First-principles data

| Compound | Case | Functional | Result |
|---|---|---|---|
| solid La(C11H17)3 (C11H17 has SMILES CCc1c(C)c(C)[c-](C)c1C) | molecular crystal, sp. gr. P-1, Z(primitive) = 2 | rev-vdW-DF2 | mean La-C bond length 2.919 Å; shortest intermolecular H-H contact 2.12 Å; shortest intermolecular C-C contact 3.40 Å; shortest intermolecular C-H contact 2.86 Å |
| solid La(C13H23)3 (C13H23 has SMILES C=C(C=C([CH2-])C(C)(C)C)C(C)(C)C) | molecular crystal, sp. gr. P-1, Z(primitive) = 2 | rev-vdW-DF2 | mean La-C bond length 2.887 Å; shortest intermolecular H-H contact 2.22 Å; shortest intermolecular C-H contact 2.82 Å; shortest intermolecular C-C contact 3.64 Å |